AgLi [I4₁/amd, #141], cell parameters taken from AgAl | PBEsol | DOS within ~0.2 eV of E_F 0.329 states/eV per atom | ⟨v_F⟩ 8.672 10⁵ m/s
D022 titanium trialuminide | LDA | DOS within ~0.2 eV of E_F 0.425 states/eV per atom | ⟨v_F⟩ 4.643 10⁵ m/s
ordered Ga₀.₅In₀.₅As [R-3m, #166] | r2SCAN+rVV10 | DOS within ~0.2 eV of E_F 0.540 states/eV per atom | ⟨v_F⟩ 7.740 10⁵ m/s
LiNi₂Ge [Fm-3m, #225], cell parameters taken from LiNi₂Sn | LDA | DOS within ~0.2 eV of E_F 0.736 states/eV per atom | ⟨v_F⟩ 4.223 10⁵ m/s | highest spin magnetic moment among all atomic sites 0.000 μ_B
Mo₂NP [P-6m2, #187] | PBE | DOS within ~0.2 eV of E_F 0.646 states/eV per atom | ⟨v_F⟩ 3.908 10⁵ m/s
Be₅Pd [F-43m, #216] | PBEsol | DOS within ~0.2 eV of E_F 0.142 states/eV per atom | Voigt–Reuss–Hill shear modulus 140.1 GPa | isotropic Young's modulus in the Voigt–Reuss–Hill (VRH) scheme 322.5 GPa | C11 353.1 GPa | C12 54.34 GPa | C44 134.3 GPa
WC-type molybdenum monophosphide, ε_[0001] = +1.6%, uniaxial | r2SCAN | DOS within ~0.2 eV of E_F 0.361 states/eV per atom | ⟨v_F⟩ 6.538 10⁵ m/s | elastic strain energy 4.880 meV atom⁻¹ | axial stress under uniaxial loading (tensile positive) 6.677 GPa
ZrNb₂C [P6₃/mmc, #194] | LDA | DOS within ~0.2 eV of E_F 0.982 states/eV per atom
TiNbMoC₂ [R3m, #160] | PBEsol | DOS within ~0.2 eV of E_F 0.355 states/eV per atom | Voigt–Reuss–Hill shear modulus 138.4 GPa | isotropic Young's modulus in the Voigt–Reuss–Hill (VRH) scheme 349.2 GPa | C11 471.3 GPa | C12 101.2 GPa | C13 151.8 GPa
TaVN₂ [P-6m2, #187] | rVV10 | DOS within ~0.2 eV of E_F 0.084 states/eV per atom
CaPb₃ [Pm-3m, #221], cell parameters taken from LaPb₃ | PBE+D3(BJ) | DOS within ~0.2 eV of E_F 0.379 states/eV per atom
hcp elemental cadmium | PBEsol | DOS within ~0.2 eV of E_F 0.215 states/eV per atom | ⟨v_F⟩ 14.42 10⁵ m/s